Simulation summary

Formula  System  Theory  Remark  Result
clean (111) facet of Cu  reaction Ru(EtCp)(dmpd) → Ru(dmpd)* + EtCp* (Ru(EtCp)(dmpd) = (2,4-dimethylpentadienyl)(ethylcyclopentadienyl)ruthenium) at a full inhibitor layer of butanethiol (bound by BuSH → C4H9S* + ½ H2; 6.1 per nm²), 1.48 nm² cell  optB88-vdW//r2SCAN+rVV10  not checked against measurements; a surface atom is drawn up, over an unknown barrier; from a constrained structure, not a true saddle; its electronic state is in doubt  apparent activation energy relative to the separated reactants 3.33 eV; Ea from the adsorbed state 3.93 eV; ΔE‡ shift of the TS level by the inhibitor (inhibited − uninhibited, best site on each) 2.99 eV
hydroxylated monoclinic HfO2(-111), with 2.3 terminal OH and 2.3 bridging OH per nm²  reaction Ru(tmm)(CO)3 → RuC7H6O3* (in which the surface's O-H bond parts; Ru(tmm)(CO)3 = tricarbonyl(trimethylenemethane)ruthenium) at a full inhibitor layer of (dimethylamino)trimethylsilane (bound by SiMe3(NMe2) + H* → SiC3H9* + C2H7N; 3.1 per nm²), 1.31 nm² cell  rev-vdW-DF2//r2SCAN+rVV10  not checked against measurements; a higher saddle may lie on the way  apparent activation energy relative to the separated reactants 3.33 eV; Ea from the adsorbed state 3.69 eV; ΔE‡ shift of the TS level by the inhibitor (inhibited − uninhibited, best site on each) 3.33 eV
clean (0001) facet of Ru  reaction [C8H17O3P]H* + RuO4 → [C8H17O3P]ORuO2(OH)* at a full inhibitor layer of octylphosphonic acid (bound by OctPO3H2 → PC8H18O3* + ½ H2; 5.7 per nm²), 1.57 nm² cell  optB88-vdW//r2SCAN+rVV10  not checked against measurements  apparent activation energy relative to the separated reactants 0.47 eV; Ea from the adsorbed state 1.43 eV; ΔEr for forming the adsorbed products from the non-interacting reactants -1.22 eV
OH-terminated amorphous SiO2 (4.1 OH nm⁻²)  reaction RuCpEt(CO)2 → Ru(C5H5)Et(CO)* + CO (RuCpEt(CO)2 = dicarbonyl(cyclopentadienyl)(ethyl)ruthenium) at a full inhibitor layer of bis(dimethylamino)dimethylsilane (bound by SiMe2(NMe2)2 + H* → SiC4H12N* + C2H7N; 2.1 per nm²), less one molecule per cell,, 1.45 nm² cell  rev-vdW-DF2//r2SCAN+rVV10  not checked against measurements; from a constrained structure, not a true saddle; one patch of a glass that a learned potential made; the reference layer relaxed to a lower form; the slab has a lower form  apparent activation energy relative to the separated reactants 2.03 eV; Ea from the adsorbed state 2.75 eV; ΔE‡ shift of the TS level by the inhibitor (inhibited − uninhibited, best site on each) 0.62 eV
bare W(110)  reaction [C4H9S]* + AlEt3 → Et* + [C4H9S]AlEt2 (AlEt3 = triethylaluminium) at a full inhibitor layer of butanethiol (bound by BuSH → C4H9S* + ½ H2; 6.1 per nm²), 1.48 nm² cell  rev-vdW-DF2//r2SCAN+rVV10  not checked against measurements; an inhibitor lifts off the surface, over an unknown barrier; from a constrained structure, not a true saddle  apparent activation energy relative to the separated reactants 4.06 eV; Ea from the adsorbed state 4.52 eV
TiN (100), bare  reaction Y(MeCp)3 → Y(MeCp)2* + MeCp* (Y(MeCp)3 = tris(methylcyclopentadienyl)yttrium) at a full inhibitor layer of aniline (bound by aniline → C6H6N* + ½ H2; 4.5 per nm²), less one molecule per cell,, 1.78 nm² cell  optB88-vdW//r2SCAN+rVV10  not checked against measurements; a surface atom is drawn up, over an unknown barrier; from a constrained structure, not a true saddle  apparent activation energy relative to the separated reactants 6.11 eV; Ea from the adsorbed state 7.14 eV; ΔE‡ shift of the TS level by the inhibitor (inhibited − uninhibited, best site on each) 6.80 eV